compound; symmetry; case; theory; result
MnNi3; -; slab cut parallel to the (111) plane, around 8 angstroms thick, outermost nickel swapped out for platinum; DFT (PBEsol); "⟨d_NN⟩ 2.448 Å; z_max − z_min of the atomic positions 6.335 Å; nearest-neighbor distance between a substituted site and the rest of the film 2.484 Å"
ordered PtGe0.5Si0.5(100) surface; Pmma; 7.3 Å thin film; DFT (PBEsol); "⟨d_NN⟩ 2.462 Å; slab thickness between the outermost nuclei 5.166 Å; min. internuclear distance 2.454 Å"
zinc blende CdO(110) surface; -; 5.4 Å thin film; r2SCAN meta-GGA; "⟨d_NN⟩ 2.122 Å; slab thickness between the outermost nuclei 3.601 Å; min. internuclear distance 2.087 Å"
InGaO3(0001) surface; R-3; 4.7 Å thin film; DFT-LDA; "⟨d_NN⟩ 1.975 Å; slab thickness between the outermost nuclei 3.024 Å; min. internuclear distance 1.971 Å"
hcp Sc; P63/mmc; (0001) surface, 10.3 Å film; DFT (PBE); "⟨d_NN⟩ 3.151 Å; slab thickness between the outermost nuclei 7.612 Å; min. internuclear distance 3.151 Å"
SmTe(10-10) surface; P6_3/mmc; 3.8 Å thin film; DFT-LDA; "⟨d_NN⟩ 3.066 Å; slab thickness between the outermost nuclei 1.968 Å; min. internuclear distance 3.066 Å"
B20 RuGe(001) surface; P2_13; 7.3 Å thin film; DFT (PBE); "⟨d_NN⟩ 2.485 Å; slab thickness between the outermost nuclei 5.791 Å; min. internuclear distance 2.473 Å"
ordered Hg0.5Zn0.5Se(11-20) surface; P3m1; 4.2 Å thin film; DFT (PBE); "⟨d_NN⟩ 2.455 Å; slab thickness between the outermost nuclei 2.728 Å; min. internuclear distance 2.404 Å"
PtF4; Fdd2; (010) surface, 9.6 Å film; DFT (PBE); "⟨d_NN⟩ 1.902 Å; slab thickness between the outermost nuclei 10.09 Å; min. internuclear distance 1.860 Å"
PtZnAl4(100) surface; I422; 9.2 Å thin film; DFT-LDA; "⟨d_NN⟩ 2.504 Å; slab thickness between the outermost nuclei 7.495 Å; min. internuclear distance 2.459 Å"
CaSi; -; slab cut parallel to the (001) plane, around 10 angstroms thick, outermost calcium swapped out for yttrium; DFT (PBEsol); "⟨d_NN⟩ 2.728 Å; z_max − z_min of the atomic positions 7.931 Å; nearest-neighbor distance between a substituted site and the rest of the film 2.974 Å"
Pd2BiSb(11-20) surface; P-6m2; 10.5 Å thin film; DFT (PBE); "⟨d_NN⟩ 2.726 Å; slab thickness between the outermost nuclei 8.576 Å; min. internuclear distance 2.634 Å"
La4N2Se3(100) surface; Pnnm; 10.8 Å thin film; DFT (PBE); "⟨d_NN⟩ 2.585 Å; slab thickness between the outermost nuclei 11.73 Å; min. internuclear distance 2.289 Å"
CdSb; Pbca; (010) surface, 4.1 Å film; DFT-LDA; "⟨d_NN⟩ 2.738 Å; slab thickness between the outermost nuclei 2.232 Å; min. internuclear distance 2.738 Å"
Mn2SbBi; P-6m2; (11-20) surface, 6.3 Å film; DFT (PBE); "⟨d_NN⟩ 2.753 Å; slab thickness between the outermost nuclei 4.426 Å; min. internuclear distance 2.697 Å"
AlCu3; -; slab cut parallel to the (111) plane, around 8 angstroms thick, outermost aluminum swapped out for indium; DFT (PBE); "⟨d_NN⟩ 2.592 Å; z_max − z_min of the atomic positions 7.673 Å; nearest-neighbor distance between a substituted site and the rest of the film 2.704 Å"